Computed values

Task: estimate the DFT (r2SCAN) result for Pb4MgTi2WO12 (space group I4/mmm).
Answer: magnetic moment per atom 0.00 Bohr magnetons per atom